Calculated properties

Calculations on interstitial Mn in GaSb with r2SCAN+rVV10 (remark: this charge state isn't settled) yield a r_min(Mn–Ga), charge state q = +2 of 2.66 Å and a r_min(Mn–Ga), charge state q = +1 of 2.59 Å. Calculations on Y-doped tetragonal (P42/nmc) HfO2 with Y on 6.25% of cation sites and compensating vacancies on 1.56% of O sites (0% biaxial strain relative to the polar phase's (111) plane, lowest-energy orientation for this phase, one Hf30Y2O63 SQS cell) with PBEsol (remark: the same calculation in r2SCAN+rVV10 missed its lab check) yield a total energy difference with respect to the Pca2_1 ferroelectric film of 36.6 meV per formula unit. Calculations on a Co-on-Y substitution in cubic Y2O3 (charge -2, spin 1, on the Y site with 6 O at a mean 2.28 Å, about C1 symmetry, nucleus: Y with 6 O at 2.23 to 2.34 Å, 3.28 Å from the atom with the most spin) with HSE06 (remark: hardly checked against measurements for such a metal; the isotropic part lacks core polarization) yield an yttrium-89 principal hyperfine coupling closest to zero of 4.64 MHz, an yttrium-89 principal hyperfine coupling of intermediate magnitude of 4.68 MHz and a largest-magnitude principal component of A(⁸⁹Y) of 5.43 MHz. Calculations on silver cluster containing 3 atoms, supported on rhodium(111) (minimum-energy configuration found, non-reacted with the surface) with RPBE (remark: the same calculation in r2SCAN+rVV10 missed its lab check) yield an energy released per atom when isolated adatoms aggregate into the cluster (positive if exothermic) of 0.09 eV, a reaction energy for cluster(N) → cluster(N−1) + isolated adatom, all adsorbed of 0.18 eV, a formation energy per metal atom (reference: bulk metal) of -0.04 eV and a per-atom atomization energy of the supported cluster, to free atoms and the bare surface of 2.06 eV. With LAK on r2SCAN geometries, we obtain for an O atom (bonded to 1 Ga and 3 Zn; 2.75 Å from the defect) at an O vacancy (charge +2; the missing O was bonded to 4 Zn; nearest metals Zn at 2.4 Å, Zn at 2.5 Å, Zn at 2.7 Å, Zn at 2.8 Å and Zn at 3.2 Å) in Ga-Zn-O in the amorphous phase (Ga:Zn at. ratio 1:2) (remark: such values missed their lab check; a learned potential made the glass) a ¹⁷O quadrupolar coupling constant C_Q of 2.43 MHz. Calculations on interstitial Ti in Ge (at the measured lattice, charge +1, spin 3/2, about Td symmetry, nucleus: Ge with 4 Ge at 2.44 to 2.52 Å and 1 Ti at 2.88 Å, 2.88 Å from the atom with the most spin, mean of 6 alike) with DD-PBE0 on HSE06 geometries yield a net spin within the atom's Voronoi cell of 0.102 electrons. Calculations on the elementary step COOH* → CO2* + H* at the Si/Ti-terminated (0001) surface of Ti5Si3 with r2SCAN+rVV10//rev-vdW-DF2 (remark: not checked against measurements; run without spin, with rev-vdW-DF2's change with spin added; the program warned about an electronic state) yield a ΔrE for separately adsorbed species of -1.76 eV. Calculations on the reaction AlH2(hfac)* → AlH2* + hfac* on Al/Cu-terminated θ-CuAl2(101) (hfac: hexafluoroacetylacetonate) with rev-vdW-DF2 (remark: this method missed its lab check; the saddle has no imaginary mode on a rigid slab; the surface itself rearranges; the barrier may be too low, as DFT didn't follow the whole path; DFT didn't follow the whole path) yield a forward activation barrier from the adsorbed reactant of 1.37 eV and a transition-state energy relative to the gas-phase reactant of -0.65 eV. Calculations on interstitial Ge in GaP (ground-state configuration along the migration path) with DD-r2SCAN (remark: a rival form or path lies close; not checked against measurements) yield a P_min (q = 0), lowest principal value of the elastic dipole tensor Pij (P > 0 for expansion) of 6.7 eV, an intermediate principal elastic dipole component, charge 0 (sign convention: positive = expansive) of 13.4 eV and an elastic dipole tensor, max. principal value (q = 0, > 0 for expansion) of 24.6 eV. With PBE0-D3(BJ)//ωB97X-D3(BJ), we obtain for an intermediate in the gas-phase formation of Mo(NH2)2I4 from MoI4 and N2H4 via oxidative addition (2S + 1 = 3, old and new bonds coexisting) (remark: not checked against measurements) a ΔH_298 with respect to the isolated reactants of -105.6 kJ mol⁻¹. With DLPNO-CCSD(T)/CBS//B3LYP-D4 plus ωB97M-V/SMD solvation, we obtain for the aqueous cleavage of the Si-Ge bond of Si(GeH3)(OH)2-GeH3 (a cluster model of SiGe) by F⁻ (no further explicit waters, etchant at 1 mol/L, associative path) (remark: this method missed its lab check; with so few waters the barrier may be far off; ωB97M-V's barriers for Ge and SiGe are far above those from measured etch rates) an effective activation Gibbs energy at 25 °C (maximum rise above the lowest preceding minimum, reactants included) of 21.9 kJ mol⁻¹ and a log10 of the Eyring rate constant per bond (s⁻¹) at 25 °C and 1 M etchant of 8.9. Calculations on the reactant complex (RC) of the protolysis Nb(CH3O)5(g) + N2H4(g) → Nb(NH2NH)(CH3O)4(g) + CH3OH(g) (singlet state) with ωB97X-D3(BJ) yield a r_Nb–O (bond cleaved in the reaction) of 1.99 Å, a MBO of the Nb–O bond that breaks in the reaction of 0.81, a r_H–N (bond cleaved in the reaction) of 1.02 Å, a MBO of the H–N bond that breaks in the reaction of 0.97, a Nb–N distance (bond formed in the reaction) of 2.41 Å and a niobium-nitrogen bond order from Mayer analysis for the bond that the reaction forms of 0.42. With r2SCAN on HSE06 geometries, we obtain for a complex of a La-on-Al substitution and a Zr-on-Al substitution in alpha-Al2O3 (charge 0, spin 1/2, about C3 symmetry, nucleus: La with 9 O at 2.15 to 2.95 Å, part of the defect, 3.04 Å from the atom with the most spin) a net spin within the atom's Voronoi cell of 0.117 electrons. Calculations on the recoil ejection of Ge from the surface of bare rutile GeO2(110) (T = 0 K, cell area A = 1.07 nm², outward recoil ⊥ surface, Ge bound to 6 substrate O atoms, height −1.09 Å relative to the topmost atom) with PBEsol on r2SCAN geometries (remark: not checked against measurements) yield a neutral Ge removal energy at frozen geometry of 15.88 eV. With r2SCAN, we obtain for an O atom (bonded to 1 In and 3 Zn; 2.91 Å from the defect) at an O vacancy holding one H (charge +1; as H on metal; the missing O was bonded to 1 In, 1 Ga and 2 Zn; nearest metals Zn at 1.8 Å, Zn at 1.9 Å, In at 2.2 Å, Ga at 2.3 Å and Zn at 3.4 Å) in amorphous indium gallium zinc oxide with an atomic ratio of In:Ga:Zn = 2:1:3 (remark: not checked against measurements; a learned potential made the glass; without the cell's charged background, about 0.2 eV higher per unit of positive charge; with the core hole its sign may differ) an initial-state O 1s binding energy relative to the average for oxygen in the defect-free film of -0.40 eV and an initial-state chemical shift of the O 1s XPS binding energy from the same atom's defect-free value of 0.05 eV. Calculations on the gas-phase dissociation V(NtBu)F3 → VF3 + NtBu with PBE0-D3(BJ)//ωB97X-D3(BJ) (remark: not checked against measurements) yield a ΔE_diss(0 K) of 3.51 eV. With ωB97M-V/SMD//B3LYP-D4, we obtain for the first intermediate in the aqueous cleavage of the Si-N bond of Si(NH2)2(OH)-NH2 (a cluster model of silicon nitride) by HF with H3PO4 (3 further explicit waters, etchant at 1 mol/L, its parts already together, associative path; at this point: adduct) a Wiberg bond index (WBI) for the Si-N bond to the departing group of 0.82, an IAO partial charge of the central Si of 1.80 e, an IAO atomic charge on the departing N atom of -1.05 e and a Si–F Wiberg index for the newly created bond of 0.44. With r2SCAN ΔSCF on r2SCAN+rVV10 geometries, we obtain for a Cl atom (bonded to Al, and to Ru of the surface; one of 2 alike) of intact adsorbed AlMeCl2 on adsorbate-free Ru(0001) (adsorbed at a surface density of 0.99 × 10¹⁴ per cm²) (remark: not checked against measurements; at best metastable, as a reacted form is lower) a core-level Cl 2p3/2 binding-energy shift (relative to Cl bonded to Al in gaseous AlMeCl2, after adding the adsorbate-free surface's work function) of -2.20 eV, an initial-state part of the Cl 2p3/2 shift (relative to Cl bonded to Al in gaseous AlMeCl2, after adding the adsorbate-free surface's work function) of 0.86 eV and a final-state (screening) part of the Cl 2p3/2 shift (relative to Cl bonded to Al in gaseous AlMeCl2, after adding the adsorbate-free surface's work function) of -3.06 eV. With HSE06, we obtain for a Si vacancy near the interface of Si3N4 on Si(001) (9.3 Å into the Si from interface 1, at a site bonded to 4 Si) (remark: one site in one model; shallow levels aren't counted; a nearby site is lower; a lower state of another sort isn't counted; the defect moves or rebonds away from this site; the carrier is trapped on other atoms nearby) a thermodynamically stable charge state with the Fermi level at the Si valence band maximum of 1 e and a q(EF = EC), Si of -2 e. Calculations on the band of the Hf-O stretch of OH bonded to two Hf (mixed with the antisymmetric Hf-O stretch of O bonded to four Hf; antisymmetric Hf-O stretch of O bonded to C and two Hf; one mode per cell) at the reacting site after the step O-H* + Hf(OMe)4 → O-Hf(OMe)3* + MeOH on hydroxylated (-111) surface of monoclinic HfO2 with 2.3 terminal OH/nm² and 2.3 bridging OH/nm² (1.3 nm² supercell) with PBEsol (remark: such values missed their lab check in r2SCAN+rVV10; the product may have lower forms; less sure, as it couples to atoms that were held) yield a harmonic normal-mode frequency of 496 cm⁻¹. With r2SCAN-D4//ωB97X-D3(BJ), we obtain for gas-phase e⁻ + ScCl3(OC4H8) → [ScCl3]⁺ + OC4H8 + 2 e⁻ (thf: tetrahydrofuran) (remark: not checked against measurements) a thermochemical threshold at 0 K of 12.30 eV. Calculations on a Ga atom (bonded to 4 O; 3.33 Å from the defect) at interstitial H (charge -1; as H on metal; nearest metals Zn at 1.7 Å, In at 1.9 Å, Zn at 2.6 Å, In at 3.2 Å and In at 3.3 Å) in amorphous indium gallium zinc oxide with an atomic ratio of In:Ga:Zn = 5:1:3 with LAK on r2SCAN geometries (remark: such values missed their lab check; a learned potential made the glass; usually not the lowest form at this charge; includes a lasting rearrangement of the glass; the sign means little, as η is near 1) yield a quadrupole interaction constant C_Q of the ⁷¹Ga nucleus of 9.8 MHz. Calculations on gaseous Ti(CH2tBu)Cl3 (name: trichloro(neopentyl)titanium) with PBE0-D3(BJ)//ωB97X-D3(BJ) (remark: not checked against measurements; the ion is at best metastable) yield an IP_ad of 8.88 eV. Calculations on the polar Pca2₁ phase of Hf0.5Zr0.5O2 with 12.5 cat.% Ta and N on 6.25% of anion sites (zero external stress, single Hf14Zr14Ta4O60N4 SQS cell, concerted ferroelectric switching via tetragonal geometry) with LDA (remark: not checked against measurements; the tetragonal structure is distorted) yield an energy barrier for polarization reversal of 72.1 meV per formula unit, a ΔE between final and initial polarization states, E_final − E_initial, with dopants kept on their original sites of -0.3 meV per formula unit and a Psp (half the switching charge along c) of 57.3 μC/cm².